Relaxed structures from a DFT study of these cases:
- solid Mn(C5H5)(C3F4)(CO)2 (C3F4 has SMILES FC(F)=C=C(F)F); molecular crystal
- gaseous Mn(C5H5)(C3F4)(CO)2 (C3F4 has SMILES FC(F)=C=C(F)F)

They can include metastable forms, forms that only their symmetry keeps from distorting, and reference structures, such as a clean host or a free molecule. Many lattices were held, and may come from another functional.

The crystal (Mn(C5H5)(C3F4)(CO)2), relaxed in rev-vdW-DF2 with the lattice free:
{"group": "P-1", "cell": {"a": 6.507, "b": 6.891, "c": 11.578, "alpha": 81.68, "beta": 87.99, "gamma": 73.04}, "sites": [["C", "2i", 0.1743, 0.4977, 0.2729], ["C", "2i", 0.1801, 0.3864, 0.1768], ["C", "2i", 0.1852, 0.3587, 0.3781], ["C", "2i", 0.1942, 0.1797, 0.2238], ["C", "2i", 0.1975, 0.1625, 0.3478], ["C", "2i", 0.2663, 0.983, 0.9186], ["C", "2i", 0.3333, 0.0354, 0.6984], ["C", "2i", 0.3417, 0.9465, 0.8148], ["C", "2i", 0.3811, 0.709, 0.6057], ["C", "2i", 0.4001, 0.5843, 0.8161], ["F", "2i", 0.1252, 0.1578, 0.9445], ["F", "2i", 0.1422, 0.0923, 0.6348], ["F", "2i", 0.3187, 0.8502, 0.0182], ["F", "2i", 0.4235, 0.1942, 0.6658], ["H", "2i", 0.1652, 0.6589, 0.2674], ["H", "2i", 0.1758, 0.4479, 0.0846], ["H", "2i", 0.187, 0.3952, 0.4663], ["H", "2i", 0.2061, 0.0553, 0.1735], ["H", "2i", 0.2089, 0.024, 0.4086], ["Mn", "2i", 0.4702, 0.2588, 0.2763], ["O", "2i", 0.2847, 0.6864, 0.5281], ["O", "2i", 0.3143, 0.4847, 0.8785]]}

A free molecule (10 C, 4 F, 5 H, 1 Mn and 2 O atoms), relaxed in rev-vdW-DF2:
22
pbc="F F F"
H 1.701 1.042 1.915
H 1.641 -1.65 2.145
H -0.791 1.881 1.32
H -0.889 -2.48 1.69
H -2.404 -0.284 1.182
O -1.558 -1.982 -1.887
O 2.462 -2.076 -1.008
F -2.542 1.348 -1.79
F -1.104 2.701 -2.742
F 1.932 0.665 -2.278
F 1.788 1.983 -0.522
C -0.857 -1.385 -1.173
C 1.56 -1.431 -0.656
C -1.235 1.641 -1.925
C -0.254 0.999 -1.333
C 1.13 0.983 -1.209
C 0.822 0.412 1.814
C 0.79 -1.01 1.924
C -0.492 0.851 1.5
C -0.544 -1.45 1.684
C -1.342 -0.293 1.415
Mn 0.184 -0.465 -0.066

A free molecule (10 C, 4 F, 5 H, 1 Mn and 2 O atoms), relaxed in rev-vdW-DF2:
22
pbc="F F F"
H -0.197 1.835 -2.585
H 1.588 2.526 -0.661
H -2.374 0.791 -1.351
H 0.524 1.887 1.736
H -1.924 0.828 1.304
O 2.885 -0.346 -1.732
O -0.804 -2.124 -2.207
F -0.857 -2.874 2.632
F -2.317 -2.104 1.19
F 1.791 -0.305 2.074
F 2.206 -2.009 0.745
C 1.847 -0.236 -1.219
C -0.371 -1.3 -1.508
C -1.023 -2.075 1.564
C -0.09 -1.356 0.982
C 1.264 -1.051 1.041
C -0.332 1.717 -1.513
C 0.61 2.082 -0.495
C -1.481 1.173 -0.862
C 0.043 1.763 0.77
C -1.245 1.199 0.541
Mn 0.257 -0.022 -0.445

A free molecule (10 C, 4 F, 5 H, 1 Mn and 2 O atoms), relaxed in rev-vdW-DF2:
22
pbc="F F F"
H 1.334 2.414 1.424
H 1.937 2.232 -1.198
H 1.091 -0.105 2.402
H 2.068 -0.392 -1.855
H 1.54 -1.827 0.364
O -1.169 2.145 -2.332
O -2.145 1.635 1.638
F -2.419 -3.083 0.812
F -1.669 -1.736 2.37
F -0.232 -1.853 -1.957
F -2.137 -0.757 -2.06
C -0.774 1.473 -1.467
C -1.35 1.178 0.92
C -1.744 -1.943 1.041
C -1.221 -1.159 0.127
C -1.063 -1.011 -1.245
C 1.475 1.493 0.865
C 1.791 1.395 -0.519
C 1.344 0.165 1.38
C 1.868 0.011 -0.866
C 1.593 -0.744 0.306
Mn -0.119 0.47 -0.148
